First-principles data

- AsS2 (C2/m): rev-vdW-DF2 energy of formation -0.18 eV/atom
- TiRuNi3In3 (Amm2): r²SCAN energy of formation -0.22 eV/atom
- ScAg5 (C2/m): r²SCAN energy of formation -0.10 eV/atom
- CrCdO6I (P-31c): GGA-PBEsol energy of formation -1.13 eV/atom
- Mg2Sc6N (Fm-3m): GGA-PBEsol energy of formation -0.47 eV/atom
- Ni3In2 (P-3m1): TPSS (remark: doubtful: it includes the strain energy of another functional's geometry) energy of formation 0.01 eV/atom
- Hg2Zn5S7 (R3m): PBEsol+D3(BJ) (remark: doubtful: it includes the strain energy of another functional's geometry) energy of formation -0.64 eV/atom
- Cs3SeO4F (I4/mcm): vdW-DF2 (remark: doubtful: it includes the strain energy of another functional's geometry) energy of formation -1.85 eV/atom
- Sr2ZrPtO6 (I4/m): N12 energy of formation -2.38 eV/atom
- BaIn6Al2 (P4/mmm): optPBE-vdW energy of formation -0.11 eV/atom
- Ca2ZrS2Se2 (I4/mmm): r²SCAN energy of formation -1.88 eV/atom
- WIr2Co (I4/mmm): SCAN (remark: doubtful: it includes the strain energy of another functional's geometry) energy of formation -0.29 eV/atom
- SrIr4P3 (P4/mmm): optB86b-vdW (remark: doubtful: it includes the strain energy of another functional's geometry) energy of formation -0.64 eV/atom
- BeZnSi2As4 (I-42m): r²SCAN energy of formation -0.26 eV/atom
- FeRhAg (P4/nmm): r²SCAN (remark: not the ground state; doubtful: it includes the strain energy of another functional's geometry) energy of formation 0.13 eV/atom
- C4H10N4S2 (P21/c): r2SCAN+D3(BJ)-ATM energy of formation -0.11 eV/atom